Simulation summary

formula & symmetry & case & functional & remark & result \\
\hline
Au₃V & P4/mmm & - & r²SCAN+rVV10 & not the ground state; doubtful & formation energy per atom -0.01 eV per atom \\
Ir₃Nb₂Mg & P4/mmm & - & HISS & - & electronic density of states near the Fermi level (within about 0.2 eV) 0.518 states/eV per atom \\
Ga₅InBSb₇ & R3m & - & PET-OMAD-S (machine-learned potential) & - & bulk modulus B0 51 GPa \\
VTa₃C₄ & Pm3̄m & - & BEEF-vdW & - & formation energy per atom -0.56 eV per atom \\
InBi₃S₆ & R3m & - & HSE06+D3(BJ) & - & computed electronic band gap 1.27 eV \\
AlZr₂N & R3m & in the unit cell of Zr₂GaN & vdW-DF2 & - & computed electronic band gap 0.00 eV \\
Al₂Ga₃N₄Sb & Cm & - & DFT-PBEsol & - & electronic density of states near the Fermi level (within about 0.2 eV) 0.170 states/eV per atom \\
ZnCdMgO₃ & P3̄m1 & - & DFT-PBEsol & doubtful & direction-averaged optical dielectric constant 5.086; long-wavelength refractive index n∞ averaged over polarisation directions 2.255 \\
ZnAg₂Sc₃ & P4/mmm & - & DFT-r2SCAN & - & mean atomic volume 19.4 Å^3/atom \\
CdRbSbBr₂Cl₄ & C2 & - & DFT-PBEsol & - & G_Hill 4.47 GPa; Young's modulus E in the Hill approximation 12.05 GPa; ω_max(Γ) of the simulation cell 229.7 cm-1; enthalpy of mixing ΔH_mix from the P312 end members RbCdSbCl₆ and RbCdSbBr₆ -0.437 meV per atom; νH 0.348; longitudinal sound velocity vl (polycrystalline) 2.376 km s⁻¹ \\
GaFe₂Ge & Fm3̄m & - & DFT-HSE06 & - & bulk modulus B0 221 GPa \\
Zn₄MgSeTe₄ & Imm2 & - & DFT-HSE06 & - & computed Eg^dir 2.257 eV \\
ordered Si₀.₃Ge₀.₇ & R3m & under biaxial strain of +2% in the (0001) plane & DFT-HSE06 & - & computed electronic band gap 0.68 eV \\
Al₂AuPdTa₂ & C2/m & - & EAM (force field) & doubtful: it relaxed to a cell whose proportions differ from the given one's by over 8% & lowest q = 0 optical phonon frequency ν_opt (minus sign if imaginary) -60.88 cm-1 \\
Ga₂SrBa₂O₆ & C2/m & - & SevenNet-0 (machine-learned potential) & - & mean atomic volume 18.0 Å^3/atom \\
WTa₃Si₂ & Fmm2 & - & PET-OMAD-S (machine-learned potential) & - & mean atomic volume 15.4 Å^3/atom \\
Mn₂Ge₂STe₃ & R3m & - & MACE-MPA-0 (machine-learned potential) & not the ground state & lowest q = 0 optical phonon frequency ν_opt (minus sign if imaginary) 30.18 cm-1 \\
Au & R3̄m & - & WC & doubtful: it includes the strain energy of another functional's geometry & structural energy difference ΔE relative to the fcc phase 0.35 meV per atom \\
LaPd2Ga & R-3m & - & DFT-PBEsol & - & formation energy per atom -0.82 eV per atom \\
ZnGa₂Ni₃ & P3̄m1 & - & DFT-PBEsol & without LO-TO splitting & highest-frequency Γ mode without LO–TO splitting 240 cm-1 \\
BaCaAgBi & F-43m & - & DFT-r2SCAN & - & mean atomic volume 32.7 Å^3/atom \\
Al₄N₂PAs & Pmm2 & - & DFT-PBEsol & - & electronic density of states near the Fermi level (within about 0.2 eV) 0.123 states/eV per atom \\
PtBa₂Se & P4/mmm & - & PET-MAD-S 1.6 (machine-learned potential) & - & bulk modulus B0 40 GPa \\
Au₃Mo & R3̄m & in the unit cell of MoPd₃ & DFT-HSE06 & - & computed electronic band gap 0.00 eV \\
Ag2PbTe3 & Imm2 & - & HISS & - & electronic density of states near the Fermi level (within about 0.2 eV) 0.057 states/eV per atom \\
YSc₅N₆ & Pmmm & - & PET-OMAD-S (machine-learned potential) & - & G_Hill 153.5 GPa; Young's modulus E in the Hill approximation 364.5 GPa; νH 0.187; longitudinal sound velocity vl (polycrystalline) 9.203 km s⁻¹; S-wave velocity of the polycrystalline material 5.708 km s⁻¹; ΘD (elastic) 825.7 K \\
Ca₂Rb₂AsSb & P4mm & - & DFT-r2SCAN & - & formation energy per atom -1.01 eV per atom \\
PtRu & P4/nmm & - & DFT-r2SCAN & - & electronic density of states near the Fermi level (within about 0.2 eV) 0.827 states/eV per atom; ⟨vF⟩ 5.607 10⁵ m/s; G_Hill 143.1 GPa; Young's modulus E in the Hill approximation 370.1 GPa; c11 588.3 GPa; c12 117.6 GPa \\
BaAgCl6 & R-3m & - & DFT-PBEsol & - & c33 74.76 GPa; c44 11.35 GPa; νH 0.366; longitudinal sound velocity vl (polycrystalline) 3.261 km s⁻¹; S-wave velocity of the polycrystalline material 1.501 km s⁻¹; ΘD (elastic) 172.0 K \\
AlInPSb & Cm & - & DD-r²SCANH & - & computed electronic band gap 1.43 eV \\
In2SSe2 & I41md & - & r²SCAN0 & - & computed electronic band gap 3.23 eV \\
Al₃GaP₃Sb & R3m & - & DFT-r2SCAN & - & me* 0.24 m₀ \\